First-principles data

monoclinic hafnia in P21/c, #14, Ca_Hf–H_i center, total magnetic moment 0 μB for q = +1 and 1 μB for q = 0, metastable configuration at q = 0 by HISS (remark: one charge is never the lowest (negative U); one vibration describes it poorly; from an extrapolated curve; such values missed their lab check) -> Huang Rhys factor (charge +1, from the geometry of charge 0) 44
alpha-quartz silicon dioxide, Vac_O–Vac_O center, total magnetic moment 1 μB for q = +3 and 0 μB for q = +2, metastable configuration at q = +2 by DFT-HSE06 (remark: one charge is never the lowest (negative U); an unsure charge correction; one vibration describes it poorly; such values missed their lab check) -> Huang Rhys factor (charge +3, from the geometry of charge +2) 29, effective phonon energy (charge +3, along the +3/+2 configuration coordinate) 57 meV, Huang Rhys factor (charge +2, from the geometry of charge +3) 81, effective phonon energy (charge +2, along the +3/+2 configuration coordinate) 31 meV, emission width at 0 K (electron capture at charge +3) 0.51 eV
hexagonal lanthana in P-3m1, #164, Sb_La center, total magnetic moment 0 μB for q = +2 and 1 μB for q = +1, metastable configuration at q = +1 by DD-r2SCAN (remark: one charge is never the lowest (negative U); one vibration describes it poorly; such values missed their lab check) -> Huang Rhys factor (charge +2, from the geometry of charge +1) 63, effective phonon energy (charge +2, along the +2/+1 configuration coordinate) 40 meV, Huang Rhys factor (charge +1, from the geometry of charge +2) 69, effective phonon energy (charge +1, along the +2/+1 configuration coordinate) 22 meV, emission width at 0 K (electron capture at charge +2) 0.36 eV
wurtzite aluminum nitride in P63mc, #186, B_Al–Vac_N center, net spin moment: 1 μB for charge 0, 0 μB for charge -1 by DFT-r2SCAN (remark: a lower electronic state was found; one vibration describes it poorly; such values missed their lab check) -> Huang Rhys factor (charge 0, from the geometry of charge -1) 25, effective phonon energy (charge 0, along the 0/-1 configuration coordinate) 68 meV, Huang Rhys factor (charge -1, from the geometry of charge 0) 24, effective phonon energy (charge -1, along the 0/-1 configuration coordinate) 50 meV, emission width at 0 K (hole capture at charge -1) 0.49 eV